When Zn substituting for Zr in ZrHg3 [Pm-3m] (1 in 8) is calculated with PBEsol, the lattice constant a is 4.367 Å, the mean distance from the doped site to its 12 nearest neighbours is 3.086 Å and the change in volume per atom is -0.178 %. When HfMoN2 [P-6m2] is calculated with BLYP (remark: doubtful: it includes the strain energy of another functional's geometry), the formation energy is -0.89 eV/atom. We ran r2SCAN on the (100) surface of AgCuIn4 [I422] (10.2 Å film) and found that its work function is 4.05 eV. We ran PBE on the (11-20) facet of NaCu₄Sb₂ (sodium copper antimonide) [R-3m] (10.7 Å slab) and found that its mean distance to the nearest neighbour is 2.635 Å, its distance between the film's outermost nuclei is 9.305 Å and its shortest distance between two atoms is 2.474 Å.